According to r2SCAN, CaMnOS in Pnma, orthorhombic has a ⟨μ_spin(Mn)⟩ including induced moments of 5 μ_B. According to r2SCAN, strontium yttrium ruthenate in Fm3̄m, cubic has a ⟨μ_spin(Ru)⟩ including induced moments of 2.87 μ_B. At the r²SCAN+U level, EuFe₄Al₈ in I4/mmm, tetragonal shows a ⟨μ_spin(Eu)⟩ including induced moments of 7.17 μ_B and a ⟨μ_spin(Fe)⟩ including induced moments of 2.01 μ_B. At the r2SCAN level, V₂Ni₃Ga in Cmmm, orthorhombic shows a ⟨μ_spin(V)⟩ including induced moments of 2.14 μ_B. At the r2SCAN level, SrRuO₄ in I4₁/a, tetragonal shows a ⟨μ_spin(Ru)⟩ including induced moments of 2 μ_B. At the r2SCAN level, VCu₂ in P6/mmm, hexagonal (remark: With all its spins parallel, the crystal lies 60 meV per spin above this order in r2SCAN, which is far less than in the model. So its spins don't follow the model, and none of these values can be relied on) shows a ⟨μ_spin(V)⟩ including induced moments of 1.12 μ_B. At the r2SCAN level, TlSr₂FeO₅ in Cmc2₁, orthorhombic shows a ⟨μ_spin(Fe)⟩ including induced moments of 4.84 μ_B. According to r2SCAN, Ag₂ZnAuF₆ in P1̄, triclinic has a ⟨μ_spin(Au)⟩ including induced moments of 1 μ_B.